Task: estimate the r²SCAN+U result for gamma-Fe2SiO4.
Answer: calculated density 4.82 g/cm3 and energy relative to competing phases 15 meV/atom
Experimentally, it has a density of 4.85 g/cm³ (spinel).

Task: estimate the r2SCAN result for Pa2AsSe (space group #166).
Answer: average volume per atom 23.9 A^3/atom

Task: estimate the r2SCAN result for GdAu2Zn (space group #225).
Answer: average volume per atom 19.9 A^3/atom

Task: estimate the HSE06+D3 result for MnSc2CrN4 (space group #5).
Answer: magnetic moment 0.00 μ_B/atom

Q: What does r²SCAN+rVV10 give for KCN (space group #44)?
A: The calculated density is 1.64 g/cm3, the energy relative to competing phases is 147 meV/atom and the cohesive energy is 4.86 eV per atom.
In the lab, KCN (Fm-3m) shows a density of 1520 kg/m³ (289 K).

Task: estimate the PBE result for UHg2Zn2 (space group #139).
Answer: average volume per atom 22.1 A^3/atom

Q: What does r²SCAN+U+rVV10 give for Cs7Fe2Cl11 (space group #12)?
A: The computed minimum vertical gap between the valence and conduction bands is 2.93 eV.

Task: estimate the HSE06 result for AuAsF6 (space group R-3m).
Answer: computed minimum vertical gap between the valence and conduction bands 3.08 eV

Task: estimate the PBEsol result for YbAu (space group Pnma).
Answer: Hubbard-I f-to-conduction-band excitation energy 0.1 eV

Q: What does r²SCAN+rVV10 give for Cs2KLiBr4 (space group #121)?
A: The formation enthalpy is -1.90 eV per atom.

Task: estimate the r2SCAN result for KAg6F3 (space group #166) (treated as non-magnetic).
Answer: calculated density 6.87 g/cm3, cohesive energy 3.12 eV per atom and density of states at the Fermi level 0.146 per eV per atom

Task: estimate the r2SCAN result for RbNaMn2N4 (space group #146).
Answer: magnetic moment 0.00 μ_B/atom

Task: estimate the PBEsol result for Ti7Ni16Si6 (space group #225) (compare: mixture).
Answer: PBEsol equilibrium volume 11.86 A^3/atom and PBEsol formation energy -0.701 eV per atom

Task: estimate the HSE06 result for RbAuI2 (space group I4/mcm).
Answer: formation enthalpy -0.92 eV per atom

Q: What does r2SCAN give for Fe2TiAl (space group #225)?
A: The formation enthalpy is -0.26 eV per atom.

Q: What does an optimally tuned hybrid (PBE-based, with a spin-orbit correction) give for TlBi2O4Br (space group #123)?
A: The computed band gap indirectness (E_dir − E_g) from the optimally tuned hybrid is 0.78 eV.